First-principles data

## a-InZnO (In:Zn = 1:2), Zn atom (bonded to 4 O; 3.43 Å from the defect) at interstitial H (charge +1; as a hydroxyl; nearest metals Zn at 2.2 Å, In at 2.5 Å, In at 2.7 Å, Zn at 2.8 Å and Zn at 2.9 Å)
HSE06 on r²SCAN geometries results
remark: such values missed their lab check; a learned potential made the glass
electric quadrupole interaction constant C_Q(⁶⁷Zn): -14.2 MHz

## a-InZnO (In:Zn = 1:5), Zn atom (bonded to 5 O; 2.56 Å from the defect) at interstitial H (charge +1; as a hydroxyl; nearest metals Zn at 2.2 Å, Zn at 2.4 Å, Zn at 2.5 Å, Zn at 2.6 Å and Zn at 3.0 Å)
LAK on r²SCAN geometries results
remark: such values missed their lab check; a learned potential made the glass; includes a lasting rearrangement of the glass
electric quadrupole interaction constant C_Q(⁶⁷Zn): 9.4 MHz

## a-GaZnO (Ga:Zn = 1:1), Zn atom (bonded to 5 O; to 4 O without the defect; 2.50 Å from the defect) at interstitial H (charge +1; as a hydroxyl; nearest metals Zn at 2.5 Å, Ga at 2.5 Å, Zn at 2.5 Å, Zn at 2.6 Å and Ga at 2.8 Å)
LAK on r²SCAN geometries results
remark: such values missed their lab check; a learned potential made the glass; includes a lasting rearrangement of the glass
electric quadrupole interaction constant C_Q(⁶⁷Zn): -15.3 MHz

## amorphous Ga-Zn oxide (Ga:Zn = 1:5), Zn atom (bonded to 3 O; to 4 O without the defect; 2.60 Å from the defect) at an O vacancy (charge 0; the missing O was bonded to 5 Zn; nearest metals Zn at 1.9 Å, Zn at 2.0 Å, Zn at 2.1 Å, Zn at 2.4 Å and Zn at 2.6 Å)
r²SCAN results
remark: such values missed their lab check; a learned potential made the glass
electric quadrupole interaction constant C_Q(⁶⁷Zn): 49.9 MHz
quadrupolar asymmetry parameter ηQ: 0.23

## a-In–Ga–Zn–O with cation ratio In:Ga:Zn = 2:1:3, Zn atom (bonded to 4 O; 3.18 Å from the defect) at an O vacancy (charge 0; the missing O was bonded to 2 In, 1 Ga and 1 Zn; nearest metals In at 2.3 Å, In at 2.4 Å, Zn at 2.5 Å, Ga at 3.0 Å and Zn at 3.2 Å)
LAK on r²SCAN geometries results
remark: such values missed their lab check; a learned potential made the glass
electric quadrupole interaction constant C_Q(⁶⁷Zn): -17.0 MHz

## a-InZnO (In:Zn = 1:3), Zn atom (bonded to 4 O at 1.96 to 2.01 Å), defect-free, quenched sample 5
HSE06 on r²SCAN geometries results
remark: such values missed their lab check; a learned potential made the glass
electric quadrupole interaction constant C_Q(⁶⁷Zn): 20.3 MHz

## amorphous Ga-Zn oxide (Ga:Zn = 1:2), Zn atom (bonded to 4 O; 2.62 Å from the defect) at an O vacancy holding two H (charge +2; as one H on metal and a hydroxyl; the missing O was bonded to 2 Ga and 1 Zn; nearest metals Ga at 1.9 Å, Ga at 1.9 Å, Ga at 2.9 Å, Zn at 3.0 Å and Zn at 3.3 Å)
r²SCAN results
remark: such values missed their lab check; a learned potential made the glass; the sign means little, as η is near 1
electric quadrupole interaction constant C_Q(⁶⁷Zn): -28.2 MHz
quadrupolar asymmetry parameter ηQ: 1

## a-In–Ga–Zn–O with cation ratio In:Ga:Zn = 1:1:4, Zn atom (bonded to 4 O; 2.59 Å from the defect) at interstitial H (charge +1; as a hydroxyl; nearest metals Zn at 2.4 Å, Ga at 2.4 Å, Zn at 2.6 Å, In at 2.7 Å and Ga at 3.3 Å)
r²SCAN results
remark: such values missed their lab check; a learned potential made the glass; includes a lasting rearrangement of the glass
electric quadrupole interaction constant C_Q(⁶⁷Zn): 36.6 MHz
quadrupolar asymmetry parameter ηQ: 0.17

## underdense amorphous InGaZnO₄ of density 5.24 g/cm³, Zn atom (bonded to 4 O; 3.95 Å from the defect) at interstitial H (charge +1; as a hydroxyl; nearest metals Zn at 2.5 Å, Zn at 2.6 Å, Ga at 3.3 Å, Zn at 3.4 Å and In at 3.4 Å)
r²SCAN results
remark: such values missed their lab check; a learned potential made the glass; includes a lasting rearrangement of the glass
electric quadrupole interaction constant C_Q(⁶⁷Zn): -22.2 MHz
quadrupolar asymmetry parameter ηQ: 0.28

## a-In–Ga–Zn–O with cation ratio In:Ga:Zn = 5:1:6, Zn atom (bonded to 4 O and 1 H; to 5 O without the defect; 2.22 Å from the defect) at an O vacancy holding one H (charge +1; as H on metal; the missing O was bonded to 2 In and 2 Zn; nearest metals In at 1.8 Å, In at 2.1 Å, Zn at 2.4 Å, Zn at 2.7 Å and Zn at 2.9 Å)
HSE06 on r²SCAN geometries results
remark: such values missed their lab check; a learned potential made the glass; includes a lasting rearrangement of the glass
electric quadrupole interaction constant C_Q(⁶⁷Zn): 19.3 MHz

## a-InZnO (In:Zn = 2:1), Zn atom (bonded to 4 O at 1.97 to 2.04 Å), defect-free, quenched sample 7
r²SCAN results
remark: such values missed their lab check; a learned potential made the glass
electric quadrupole interaction constant C_Q(⁶⁷Zn): 13.9 MHz
quadrupolar asymmetry parameter ηQ: 0.49

## amorphous In-Ga-Zn oxide (In:Ga:Zn = 1:3:6), Zn atom (bonded to 4 O; 3.19 Å from the defect) at an O vacancy (charge +2; the missing O was bonded to 1 Ga and 3 Zn; nearest metals Zn at 2.3 Å, Zn at 2.5 Å, Zn at 2.6 Å, Ga at 2.8 Å and Zn at 3.2 Å)
r²SCAN results
remark: such values missed their lab check; a learned potential made the glass; includes a lasting rearrangement of the glass
electric quadrupole interaction constant C_Q(⁶⁷Zn): 20.6 MHz
quadrupolar asymmetry parameter ηQ: 0.26